Computed values

compound & case & functional & remark & result \\
\hline
Si–N bond cleavage by H$_3$PO$_4$ at SiF$_2$-NH in the SiF$_2$NH(SiH$_2$NH) ring (silicon nitride cluster model) in aqueous solution & 3 further explicit waters, etchant at 1 mol/L, associative path & ωB97M-V/SMD//B3LYP-D4 & this method missed its lab check & ΔG (separated reactants → TS4, Si–O bond forms, T = 25 °C) -20.7 kJ mol⁻¹; Gibbs free energy change from the separated reactants to the fourth intermediate (an adduct) at 25 °C -97.1 kJ mol⁻¹; ΔG of TS5 (Si–N cleavage) vs. separated reactants at 25 °C -85.1 kJ mol⁻¹; free energy of the product complex with respect to the isolated reactants at 25 °C -92.0 kJ mol⁻¹ \\
reaction of NH$_3$ with Si(OSiH$_3$)$_3$–OH (model compound for SiO$_2$) that cleaves the Si–O linkage in aqueous solution & 3 further explicit waters, etchant at 1 mol/L, associative path & r²SCAN-D4/SMD//B3LYP-D4 & this method missed its lab check & free energy of the Si–O bond-breaking transition state TS4 relative to the isolated reactants at 25 °C 100.1 kJ mol⁻¹; free energy of the product complex with respect to the isolated reactants at 25 °C 71.3 kJ mol⁻¹ \\